Calculations on tetragonal NbRu2Pt (space group P4/mmm) with DFT-r2SCAN yield a volume of 14.8 Å³ per atom.
With DFT-HSE06, we obtain for orthorhombic Pb4SnS3Se2 (space group Imm2) (-2% biaxial strain in the (100) plane) a calculated band gap of 0.25 eV.
Calculations on tetragonal Ca2Zn3La (space group P4/mmm) with SevenNet-0 (machine-learned potential) yield a compression modulus of 39 GPa.
With SCAN, we obtain for orthorhombic TiAl2Si (space group Cmcm) a volume of 15.2 Å³ per atom.
Calculations on tetragonal Pd2SSe (space group P-4m2) with DFT-r2SCAN yield a density of states within about 0.2 eV of the Fermi energy of 0.268 states/eV per atom, a mean Fermi velocity ⟨vF⟩ of 1.976 10⁵ m/s, a Hill shear modulus of 17.10 GPa, a VRH-averaged elastic modulus E of 48.54 GPa, a C11 of 138.6 GPa and a C12 of 45.90 GPa.
Calculations on rhombohedral CaLaAsSe (space group R3m) with DD-RSH-CAM+SOC yield a calculated band gap of 1.28 eV.
With DFT-PBEsol, we obtain for Sc2SiTe (space group R-3m) (+2% biaxial strain in the (10-10) plane, other dimensions held) a density of states within about 0.2 eV of the Fermi energy of 0.221 states/eV per atom, a mean Fermi velocity ⟨vF⟩ of 5.423 10⁵ m/s, a strain energy Es of 9.275 meV per atom and an average in-plane normal stress (+ tensile, − compressive) of 3.186 GPa.
Calculations on tetragonal Sc6Ru2Li3Ag (space group I4mm) with DFT-r2SCAN yield an E_f of -0.25 eV/atom.
Calculations on K2NaZnF6 (space group Fm-3m) with DFT-PBEsol yield a longitudinal sound velocity vl (polycrystalline) of 4.658 km s⁻¹, a polycrystalline shear wave velocity of 2.450 km s⁻¹ and a θD^el of 336.4 K.
Calculations on hexagonal AlIn2P3 (space group P6322) with DFT-r2SCAN yield a calculated band gap of 0.00 eV.
With DFT-r2SCAN, we obtain for monoclinic LuScIn4S8 (space group C2/m) (-1% biaxial strain in the (010) plane) a softest optical mode frequency at q = 0 (negative if unstable) of 51.81 cm^-1.
Calculations on rhombohedral AgCuAl4 (space group R-3m) with DFT-PBEsol yield a compression modulus of 98 GPa.
With HISS, we obtain for orthorhombic RaMg2TeS2 (space group Immm) (on the lattice of RaMg2SeS2) a calculated band gap of 2.40 eV.
With r2SCAN+D3(BJ), we obtain for Hf2ZrSe4Te2 (space group P3m1) a theoretical density of 6.930 g/cm³, a mean nearest-neighbor separation of 2.721 Å, a cell parameter a of 3.826 Å, a c-axis lattice parameter of 19.27 Å and a mean Zr-site bond distance (CN = 6) of 2.786 Å.
Calculations on Ba2Sc2O5 (space group P4/mmm) with DFT-PBEsol yield a static dielectric constant κ of 31.4.
With r2SCAN-L, we obtain for double perovskite Ba2ScTaO6 (space group Fm-3m) a volume of 14.0 Å³ per atom.